Computed values

formula & symmetry & case & functional & remark & isotropic component of the ⁹¹Zr hyperfine tensor [MHz] \\
\hline
monoclinic ZrO2 & P21/c & Cl on O's site, charge 0, spin 1/2, on the O site with 3 Zr at a mean 2.09 Å, about C1 symmetry, nucleus: Zr with 7 O at 2.06 to 2.28 Å, 3.12 Å from the atom with the most spin & DD-PBE0 on HSE06 geometries & hardly checked against measurements for such a metal; much of the isotropic part may be the PAW potential's error; the isotropic part is numerically unsure by about 3 MHz; the orbital term is left out, and may be large; the isotropic part lacks core polarization & 32.0 \\